DFT (PBEsol) run on Ba2SbH (No. 129) finished: E_f = -0.93 eV atom⁻¹
AM05 run on In2TaAlB8 (P6/mmm) finished: E_f = 0.02 eV atom⁻¹
BEEF-vdW run on TlGa2AlAs4 (I-42m) finished: E_f = -0.23 eV atom⁻¹
hybrid DFT (HSE06) run on Ni5GeSn (No. 123) finished: E_f = -0.17 eV atom⁻¹
DFT (PBEsol) run on In3Ga2AlP6 (C222) finished: E_f = -0.32 eV atom⁻¹
DFT (PBEsol) run on Zr3TaC (No. 221) finished: E_f = -0.18 eV atom⁻¹
DFT (r2SCAN) run on HfMo2SiC4 (No. 156) finished: E_f = 0.01 eV atom⁻¹
AM05 run on GeAlGaO4 (No. 9) (remark: doubtful: it includes the strain energy of another functional's geometry) finished: E_f = -1.98 eV atom⁻¹
PET-MAD-S 1.6 (machine-learned potential) run on GeSi2C2Sn (No. 156) finished: E_f = 0.45 eV atom⁻¹
N12 run on Cd3Zn2STe4 (R3m) finished: E_f = -0.40 eV atom⁻¹
r2SCAN+SOC run on TaPt3 (No. 221) finished: E_f = -0.55 eV atom⁻¹
DFT (PBEsol) run on Al4N2PAs (No. 160) finished: E_f = -0.59 eV atom⁻¹
DFT (PBEsol) run on AgBGeO4 (I-4) finished: E_f = -1.62 eV atom⁻¹
MS0 run on BaTa2As2O11 (No. 166) finished: E_f = -2.38 eV atom⁻¹
hybrid DFT (HSE06) run on ScIrZn2 (No. 139) (remark: doubtful: it includes the strain energy of another functional's geometry) finished: E_f = -0.62 eV atom⁻¹
rVV10 run on Li2RaGeSe4 (I-42m) finished: E_f = -1.13 eV atom⁻¹
DFT (r2SCAN) run on HfZrV2Sn2 (No. 63) finished: E_f = -0.28 eV atom⁻¹
DFT (PBEsol) run on BaYTe2 (No. 123) finished: E_f = -1.43 eV atom⁻¹
DFT (r2SCAN) run on NaAlSnPbO6 (No. 146) finished: E_f = -1.94 eV atom⁻¹
DFT-LDA run on CuAl6Ge2 (No. 189) finished: E_f = -0.02 eV atom⁻¹
optB86b-vdW run on HfAuIn (No. 129) (remark: doubtful: it includes the strain energy of another functional's geometry) finished: E_f = -0.34 eV atom⁻¹
DFT (PBEsol) run on CdSbP (I212121) finished: E_f = 0.00 eV atom⁻¹
r2SCAN+D3(BJ) run on ZnSiO3 (No. 161) finished: E_f = -2.32 eV atom⁻¹ [experiment: ZnSiO3 (phase not stated): formation enthalpy = -294.6 kcal/mol (298 K)]
RPA@r2SCAN run on AgAuSe2 (No. 12) finished: E_f = -0.06 eV atom⁻¹